Calculated properties

At the DFT-PBEsol level, the Zr-Ir-Ag-Al compound ZrIrAgAl (space group F-43m) shows an E_form of -0.5 eV per atom. At the MACE-MPA-0 (machine-learned potential) level, the barium indium oxide Ba3In4O9 (space group R-3) shows a C44 of 29.70 GPa, a VRH Poisson's ratio of 0.307, a polycrystalline longitudinal sound velocity of 5.008 km/s, a vt (polycrystal) of 2.641 km/s and a θD from elastic constants of 348.2 K. At the DFT (r2SCAN) level, the La-Pt-Zn compound LaPt2Zn3 (space group P6/mmm) shows an E_form of -0.8 eV per atom. At the DFT-PBEsol level, LuBi3O4Br4 (space group I4mm) shows a harmonic mean of the directional hole effective masses of 1.119 m_0. According to DFT-PBEsol, Ir2NiAu2 (space group R-3m) (remark: without LO-TO splitting) has a top zone-centre optical mode of 241 cm⁻¹. At the OFR2 level, the Ru-Ag-Zn-Sn compound RuAgZnSn (space group F-43m) shows a volume of 16 Å³/atom. According to r2SCAN+D4, Mg2CdZn2S5 (space group I-4m2) has an average electron effective mass of 0.23 m_0. According to DFT-PBEsol, W4Rh (space group I4/m) has an E_form of 0.1 eV per atom. According to PET-OMAD-S (machine-learned potential), the indium gallium aluminum antimonide In2Ga2AlSb5 (space group I-4m2) has a lowest optical-branch frequency at the BZ center (negative for an imaginary mode) of 36.65 cm⁻¹. According to PET-OMat-S (machine-learned potential), Sr2CaSSe2 (space group C2/c) has a modulus of rigidity (Hill average) of 29.77 GPa, a VRH Young's modulus of 72.96 GPa, a highest Γ-point phonon frequency of the simulation cell of 218.4 cm⁻¹, an energy of mixing ΔE_mix (reference states: Sr3SSe2 and Ca3SSe2, both in space group Immm) of 12.66 meV per atom, a VRH Poisson's ratio of 0.225 and a polycrystalline longitudinal sound velocity of 4.625 km/s. According to PET-OMat-S (machine-learned potential), the Cr-Co compound Cr2Co (space group Fd-3m) has an E_form of 0.3 eV per atom. At the MACE-MPA-0 (machine-learned potential) level, YRu2SiP (space group I4mm) (remark: without LO-TO splitting) shows a top zone-centre optical mode of 346 cm⁻¹. According to SevenNet-l3i5 (machine-learned potential), In3AlAs2Sb2 (space group Cmm2) (+1% strain applied along the [010] axis) (remark: without LO-TO splitting) has a top zone-centre optical mode of 309 cm⁻¹. At the HSE06@PBE level, InAsO4 (space group I4_1/a) (in the unit cell of BiAsO4) shows a theoretical smallest valence-to-conduction band gap at the same k-point of 1.931 eV. According to DFT (r2SCAN), ordered Hf0.5Zr0.5O2 (space group P-4m2) (at 10 GPa) has a theoretical Eg of 4.8 eV. At the DFT (LDA) level, ordered ScP0.5As0.5 (space group R-3m) shows an E_form of -1.5 eV per atom.